Calculated properties

Q: What does HSE06-D3(BJ)//r²SCAN+rVV10 with a ωB97M-V cluster correction give for the etch step (*O)SiF3 + CH3F(g) → *OCH3 + SiF4(g) (CH3F breaking the last Si-O back bond; once the site has reacted with 1 HF) on geminal-silanol-terminated α-quartz SiO2(0001) (9.7 OH nm⁻²) (1.44 nm² surface cell) (remark: r2SCAN+rVV10 missed its lab check on barriers; other bonds change too)?
A: The activation barrier relative to the adsorbed reactants is 4.21 eV, the E(TS) − E(separated reactants) is 3.85 eV and the reverse barrier from the adsorbed products is 3.71 eV.

Task: estimate the HSE06 result for hafnium-site lanthanum next to hafnium-site tantalum in o-HfO2 in Pca2_1 (charge -1, spin 1/2, about C1 symmetry, nucleus: O with 2 Hf at 2.06 to 2.16 Å, 1 Ta at 2.17 Å and 1 La at 2.89 Å, 2.17 Å from the atom with the most spin) (remark: the electron may be partly the host's own).
Answer: Fermi contact hyperfine coupling a_iso of ¹⁷O 1.53 MHz, electron–nuclear dipolar coupling constant T for ¹⁷O (A∥ = A_iso + 2T) -4.27 MHz, ¹⁷O quadrupole coupling constant 1.45 MHz, asymmetry parameter η 0.72, Voronoi spin population of the atom 0.047 electrons and integrated p spin density inside the atomic PAW sphere 0.008 electrons